Calculated properties

monoclinic K2Sc2ZrS6 (C2/m) was studied in r2SCAN+rVV10 shifted to the HSE06 gap, where its refractive index at long wavelengths equals 2.34, its electronic permittivity equals 5.47, its refractive index at 589 nm equals 2.52, its birefringence at long wavelengths equals 0.224, its birefringence at 589 nm equals 0.318 and its onset of direct absorption at 1 per μm equals 3.20 eV.

Within r²SCAN, triclinic Sr3Ca2(PO4)3F (P1) is found to have a gap slope with pressure of 64.7 meV/GPa, a computed gap slope with log volume of -5.43 eV, a computed least direct gap slope with log volume of -5.43 eV and a hydrostatic bulk modulus of 83.9 GPa.